crystal & system & functional & remark & result \\
\hline
amorphous HfO2 substrate (OH coverage 6.7 nm⁻²) on which Mo(CO)6 has reacted to give surface-bound Mo(CO)5 and free CO & reaction Mo(CO)5* + H2 → Mo(CO)4(H2)* + CO, 1.19 nm² of surface per supercell & optB88-vdW//r2SCAN+rVV10 & not checked against measurements; one patch of a glass that a learned potential made & final-state energy with products adsorbed, relative to reactants at infinite separation 0.70 eV; ΔE$_{r}$ for non-interacting reactants going to non-interacting products 1.12 eV; desorption energy E$_{des}$ of the gas-phase product 0.43 eV \\
clean TiN (100) facet & Mo(CO)6 adsorbed on a full inhibitor layer of 1,3-dimethylimidazol-2-ylidene (bound by IMe → C5H7N2* + ½ H2; 3.4 per nm²), 1.78 nm² cell & transition-state theory on r2SCAN+rVV10 & not checked against measurements; its electronic state is in doubt; the adsorbed precursor is ionized, so this holds only at about one per cell; with estimated vibrations & E$_{a}$(molecular desorption, 250 °C) in the Arrhenius rate law 0.73 eV; log10 of the prefactor of molecular desorption in s⁻¹ at 250 °C 16.4; log10 of the first-order rate constant for molecular desorption in s⁻¹ at 150 °C 7.7; log10 of the first-order rate constant for molecular desorption in s⁻¹ at 250 °C 9.4; log10 of the first-order rate constant for molecular desorption in s⁻¹ at 350 °C 10.5 \\